Se [C2/m], at 6 GPa by r2SCAN+D3(BJ) (remark: doubtful) → density of states within about 0.2 eV of the Fermi level 0.094 states/eV per atom
ReMoSe3Te [P3m1, trigonal], at 6 GPa by rev-vdW-DF2 → density of states within about 0.2 eV of the Fermi level 0.553 states/eV per atom, spin polarisation near the Fermi level 8.19 %, largest spin moment on one atom 0.261 μB
NbP [P63mc] by WC (remark: doubtful) → density of states within about 0.2 eV of the Fermi level 0.420 states/eV per atom
ReMgSrBaO6 [F-43m, cubic], +1.5% uniaxial strain along [001], other dimensions held by PW91 → density of states within about 0.2 eV of the Fermi level 0.393 states/eV per atom, spin polarisation near the Fermi level 79.54 %, largest spin moment on one atom 0.666 μB
TaMoS4 [P-6m2] by DFT-PBE → density of states within about 0.2 eV of the Fermi level 0.385 states/eV per atom
Nb, -1.5% biaxial strain in the (001) plane by r2SCAN+SOC → density of states within about 0.2 eV of the Fermi level 1.437 states/eV per atom, mean Fermi velocity 5.843 10⁵ m/s, energy relative to the unstrained cell 6.103 meV/atom, mean in-plane stress, positive in tension -3.697 GPa
beta-tin Si [I4_1/amd, tetragonal] by SCAN → density of states within about 0.2 eV of the Fermi level 0.330 states/eV per atom, mean Fermi velocity 12.98 10⁵ m/s
rock-salt NbC [Fm-3m, cubic], +1.6% biaxial strain in the (001) plane by SCAN → density of states within about 0.2 eV of the Fermi level 0.365 states/eV per atom, mean Fermi velocity 8.297 10⁵ m/s, energy relative to the unstrained cell 11.51 meV/atom, mean in-plane stress, positive in tension 11.24 GPa
AuLi [Pm-3m, cubic], on the lattice of LiHg by DFT-PBEsol → density of states within about 0.2 eV of the Fermi level 0.221 states/eV per atom
CuO, two-dimensional structure by DFT-PBEsol → density of states within about 0.2 eV of the Fermi level 0.432 states/eV per atom, mean in-plane Young's modulus of the sheet 84.92 N/m
HfTi3Si4 [Pmmm, orthorhombic] by TPSS → density of states within about 0.2 eV of the Fermi level 0.543 states/eV per atom
RuO2 [P42/mnm], -1% biaxial strain in the (001) plane by DFT (LDA) → density of states within about 0.2 eV of the Fermi level 0.532 states/eV per atom, energy relative to the unstrained cell 2.919 meV/atom, mean in-plane stress, positive in tension -4.792 GPa
AlMnY [P4/nmm, tetragonal] by DFT (r2SCAN) → density of states within about 0.2 eV of the Fermi level 0.529 states/eV per atom, spin polarisation near the Fermi level 10.73 %, largest spin moment on one atom 3.311 μB
NiIrPt2Si4 [Pm, monoclinic], +3% uniaxial strain along [001] by DFT (LDA) → density of states within about 0.2 eV of the Fermi level 0.267 states/eV per atom
VHfTe4, two-dimensional structure by DFT-PBEsol → density of states within about 0.2 eV of the Fermi level 0.532 states/eV per atom, spin polarisation near the Fermi level 54.08 %, largest spin moment on one atom 1.355 μB
In2NAs [P3m1, trigonal], +0.5% biaxial strain in the (0001) plane by DFT (r2SCAN) → density of states within about 0.2 eV of the Fermi level 0.163 states/eV per atom